{"compound": "Pb2STe", "space_group": "R-3m, no. 166", "method": "r²SCAN", "theoretical min. direct gap [eV]": 0.783}
{"compound": "alpha-cristobalite GeO2", "space_group": "P41212", "system": "(001) surface, 7.3 Å film", "method": "LDA", "ionization potential (IP) [eV]": 8.1}
{"compound": "ZnHg3MgTe5", "space_group": "Imm2, no. 44", "system": "neutral Hg monovacancy (VHg) (site 1 of 3), 30-atom simulation cell, with respect to the elemental phases", "method": "GGA-PBEsol", "formation enthalpy [eV]": 1.9}
{"compound": "Al2PAs", "space_group": "Pmc2_1, no. 26", "method": "MACE-MPA-0 (machine-learned potential)", "ΔEf [eV atom⁻¹]": -0.6}
{"compound": "NiPtSi2", "space_group": "Pmn2_1, no. 31", "method": "GGA-PBEsol", "V/N [Å³ per atom]": 13}
{"compound": "GaBNP", "space_group": "Pmn2_1, no. 31", "method": "GGA-PBEsol", "polycrystalline shear modulus in the Voigt-Reuss-Hill approximation [GPa]": 123.0, "Hill-averaged Young's modulus [GPa]": 297.6, "Hill-averaged Poisson ratio": 0.209, "Vickers hardness (empirical model) [GPa]": 18.58, "longitudinal wave speed cL in a polycrystal [km/s]": 8.636, "speed of sound (shear waves, polycrystal) [km/s]": 5.235}
{"compound": "AlInO3", "space_group": "R32, no. 155", "method": "HSE06@PBE", "theoretical bandgap [eV]": 4.2}
{"compound": "ZnMgSiS4", "space_group": "Imma, no. 74", "method": "MACE-MPA-0 (machine-learned potential)", "incompressibility [GPa]": 78}
{"compound": "1T-HfS2", "system": "freestanding sheet, number of layers: 1", "method": "r²SCAN", "directionally averaged hole effective mass (harmonic mean) [m0]": 0.266}
{"compound": "InBTeF4(110) slab", "space_group": "F-43m, no. 216", "system": "film thickness 5.4 Å", "method": "GGA-PBE", "remark": "doubtful: the cells may differ in a second way, such as a distortion that only some of them made, so their differences needn't come from the stated change", "CBM depth below vacuum [eV]": 7.1}
{"compound": "WReS2TeSe", "space_group": "Pm", "method": "PET-OMat-S (machine-learned potential)", "remark": "doubtful: it includes the strain energy of another functional's geometry", "formation energy referenced to the Pm phases of WReS2Se2 and WReS2Te2 [meV atom⁻¹]": -1.559}
{"compound": "Ge3Si3N8", "space_group": "P-6, no. 174", "system": "neutral Si-on-Ge antisite (SiGe), 28-atom simulation cell, with respect to the elemental phases", "method": "PET-OMAD-S (machine-learned potential)", "formation enthalpy [eV]": -2.4}
{"compound": "Ti2SiGe", "space_group": "C2/m", "system": "(010) surface, 7.3 Å film", "method": "GGA-PBE", "E_surf [J/m²]": 1.6}
{"compound": "Nb3TaIn2Li2N8", "space_group": "C222, no. 21", "method": "SevenNet-0 (machine-learned potential)", "ΔEf [eV atom⁻¹]": -0.6}
{"compound": "SrSi2", "system": "(11-20) thin film, thickness t ≈ 10 Å", "method": "GGA-PBE", "remark": "doubtful", "density of electronic states g(E) within roughly 0.2 eV on either side of the Fermi level [states/eV per atom]": 0.254}
{"compound": "Ca5Ba", "space_group": "C2/m, no. 12", "method": "r2SCAN+SOC", "density of electronic states g(E) within roughly 0.4 eV on either side of the Fermi level [states/eV per atom]": 1.166}
{"compound": "SnSi3(11-20) slab", "space_group": "P3m1, no. 156", "system": "6.0 Å film with H-terminated surfaces", "method": "GGA-PBE", "ionization potential (IP) [eV]": 5.2}
{"compound": "AgNiAl", "space_group": "I4mm", "system": "(110) surface, 6.4 Å film", "method": "GGA-PBE", "workfunction [eV]": 4.5}
{"compound": "Ta2O5(010) slab", "space_group": "Pmmn, no. 59", "system": "film thickness 13.0 Å", "method": "GGA-PBE", "remark": "doubtful: it includes the strain energy of another functional's geometry", "E_surf [J/m²]": 0.5}
{"compound": "Cu2LaSi2(100) slab", "space_group": "I4/mmm, no. 139", "system": "film thickness 4.1 Å", "method": "r2SCAN+rVV10", "density of electronic states g(E) within roughly 0.2 eV on either side of the Fermi level [states/eV per atom]": 0.359}
{"compound": "IrRu(11-20) slab", "space_group": "R-3m, no. 166", "system": "film thickness 8.0 Å", "method": "SevenNet-l3i5 (machine-learned potential)", "E_surf [J/m²]": 2.8}
{"compound": "Bi2Sb2Se3Te3", "space_group": "Pm", "system": "sheet, 1 layer", "method": "PBE+rVV10L", "remark": "doubtful", "ionization potential (IP) [eV]": 5.2}
{"compound": "NaLiBa2H6", "space_group": "Fm-3m", "system": "Cd substituting for Na, 1 in 4", "method": "GGA-PBE", "remark": "doubtful", "net spin magnetisation per cell [μ_B]": 0.333, "maximum local spin moment [μ_B]": 0.004}
{"compound": "Sn2In2Au(010) slab", "space_group": "Fmm2, no. 42", "system": "film thickness 9.7 Å", "method": "GGA-PBEsol", "mean distance to the closest neighbouring atom [Å]": 2.991, "film thickness (nucleus to nucleus) [Å]": 7.412, "shortest nearest-neighbor distance [Å]": 2.835}